single Pt atom on freestanding monolayer 1H-MoSe₂ with an O_Se substitutional defect in the upper face, at the saddle point for penetration through the sheet / r²SCAN+rVV10 / atom height above the monolayer mid-plane: -0.52 Å / Bader charge of Pt: -0.36 e / Hirshfeld magnetic moment of Pt: 0.01 μB / net spin magnetization: 0 μB / minimum Pt–Se separation: 2.38 Å / minimum Pt–Mo separation: 2.49 Å
single Sr atom on freestanding 1H-WS₂ monolayer with one S vacancy in the top S layer, as adsorbed, bottom-side approach / r²SCAN+rVV10 (remark: this method missed its lab check) / atom height above the monolayer mid-plane: -3.51 Å
single Cu atom on free-standing 1L 1H-MoS₂ with one S vacancy in the upper face at ε = +6% (biaxial tension), at the saddle point for penetration through the sheet / r²SCAN+rVV10 / atom height above the monolayer mid-plane: 0.00 Å / Bader charge of Cu: 0.33 e / Hirshfeld magnetic moment of Cu: 0.01 μB / net spin magnetization: 1 μB / minimum Cu–S separation: 2.06 Å / minimum Cu–Mo separation: 2.49 Å